Computed values

bare Ru(0001) slab, reaction RuO4 → RuO3* + O* at a full inhibitor layer of benzenethiol (bound by PhSH → C6H5* + S* + ½ H2; 1.9 per nm²), supercell area of 1.57 nm² by optB88-vdW//r²SCAN+rVV10 (remark: not checked against measurements; other bonds change too) => final-state energy with products adsorbed, relative to reactants at infinite separation -4.52 eV
amorphous SiO2 with 4.1 OH per nm², reaction O-H* + Hf(NO3)4 → O-Hf(NO3)3* + HNO3, 1.45 nm² cell by optB88-vdW//r²SCAN+rVV10 (remark: not checked against measurements; one patch of a glass that a learned potential made; the slab has a lower form) => final-state energy with products adsorbed, relative to reactants at infinite separation -0.99 eV, reaction energy between isolated reactants and isolated products -0.35 eV, energy of the separated products relative to the separated reactants, with surface annealing -0.57 eV, E_des of the gaseous product 0.64 eV
bare W(110), reaction RuCpEt(CO)2 → Ru(C5H5)Et(CO)* + CO* (RuCpEt(CO)2 = dicarbonyl(cyclopentadienyl)(ethyl)ruthenium), 1.13 nm² cell by r²SCAN+rVV10 (remark: not checked against measurements) => final-state energy with products adsorbed, relative to reactants at infinite separation -5.11 eV
CH_ads + O_ads → OH_ads + C_ads on the (211) surface of rhodium by optB88-vdW//rev-vdW-DF2 (remark: not checked against measurements) => reaction energy at infinite separation of the adsorbed species -0.23 eV
the reaction MoOCl3* + Zn* → MoOCl2* + ZnCl* on Mo(110) by rev-vdW-DF2 (remark: this method puts whole depositions too far uphill) => reaction energy at infinite separation of the adsorbed species 0.28 eV
bare Cu(111) slab, reaction MoO2Cl2 → MoO2Cl* + Cl* at a full inhibitor layer of acetylacetone (enol) (bound by Hacac → C5H7O2* + ½ H2; 2.7 per nm²), supercell area of 1.48 nm² by r²SCAN+rVV10 (remark: not checked against measurements; the inhibitors move aside, over an unknown barrier) => final-state energy with products adsorbed, relative to reactants at infinite separation -2.05 eV
the reaction CH2CHCH2* + O* → CH2CHCH* + OH* on Ir(211) by rev-vdW-DF2 (remark: not checked against measurements) => reaction energy at infinite separation of the adsorbed species 0.20 eV
reaction SiH₃N(CH₃)₂* → N(CH₃)₂* + SiH₃* on Si-terminated MnP-type RhSi(011) (axes b < a < c) by optB88-vdW//rev-vdW-DF2 (remark: not checked against measurements) => reaction energy at infinite separation of the adsorbed species -0.22 eV
otherwise clean Si(001)-2×1 with an in-plane strain of −3.0%, reaction SiH2* → SiH* + H* (decomposition of an adsorbed fragment; the group's H moves to a surface Si atom that is two bonds from its site) bridging the two atoms of one dimer (Si and Si), surface supercell of 2.22 nm² by HSE06-D3(BJ)//r²SCAN+rVV10 (remark: not checked against measurements; the path was followed in a higher electronic state) => reaction energy 0.18 eV
amorphous HfO2 with 6.7 OH per nm², reaction Hf(NMe2)4 → HfC8H24N4(H)* (in which the surface's O-H bond parts, with what it took from the surface in brackets; Hf(NMe2)4 = tetrakis(dimethylamido)hafnium) at a full inhibitor layer of butylphosphonic acid (bound by BuPO3H2 + OH* → PC4H10O3* + H2O; 3.3 per nm²), 1.19 nm² cell by ωB97M-V//r²SCAN+rVV10 (remark: not checked against measurements; a product has no bond to the surface, and might desorb; one patch of a glass that a learned potential made) => final-state energy with products adsorbed, relative to reactants at infinite separation 0.08 eV
glassy Zn₂SiO₄, reaction Zn-O + H2O → Zn-OH + H-O of one molecule with one Zn-O bond, lowest located in a site search for this bond type by rev-vdW-DF2 on r²SCAN+rVV10 geometries (remark: the same calculation in r2SCAN+rVV10 missed its lab check on reaction energies; a learned potential made the glass; the search is unsure in glasses with a metal; includes a settling of the glass itself) => energy of reaction from the separated gas molecule and glass, negative when energetically favored -1.25 eV